DFT (PBE) run on CoMn2NiSb2 (R3m), under biaxial strain of +0.8% in the (11-20) plane finished: strain normal to the (11-20) plane = -0.681 %